{"formula": "ZnTe", "case": "atomically thin sheet", "xc": "DFT-PBEsol", "E_vac − E_CBM [eV]": 4.2}
{"formula": "Pb3ZrHf2O9", "sg": "P4mm", "xc": "rev-vdW-DF2", "electron effective mass m* [m0]": 0.32}
{"formula": "rhombohedral CaZn5O6", "sg": "No. 146", "xc": "DFT-PBEsol", "m_h* (harmonic average over directions) [m0]": 0.611, "G_Hill [GPa]": 33.98, "Young's modulus (Voigt–Reuss–Hill average) [GPa]": 93.42, "single-crystal elastic constant C11 [GPa]": 180.5, "single-crystal elastic constant C12 [GPa]": 116.3}
{"formula": "orthorhombic Ru3Pt", "sg": "No. 44", "case": "+0.75% biaxial strain in the (001) plane", "xc": "PET-OMAD-S (machine-learned potential)", "mean atomic volume [Å3/atom]": 14}
{"formula": "tetragonal Pb3ZrTi2O9", "sg": "No. 99", "xc": "r²SCAN0", "calculated bandgap energy [eV]": 4.2}
{"formula": "monoclinic ZrSi5N8", "sg": "No. 6", "case": "-1.6% biaxial strain in the (100) plane", "xc": "GFN1-xTB (tight binding)", "mean atomic volume [Å3/atom]": 12}
{"formula": "TiNb2Mo5", "sg": "Cm", "case": "-1.6% biaxial strain in the (001) plane", "xc": "MACE-MPA-0 (machine-learned potential)", "mean atomic volume [Å3/atom]": 16}
{"formula": "γ′-Fe4C", "sg": "No. 221", "case": "+3% uniaxial strain along [111], other dimensions held", "xc": "SevenNet-l3i5 (machine-learned potential)", "strain energy per atom [meV per atom]": 8.813, "uniaxial stress (tension positive) [GPa]": 9.020}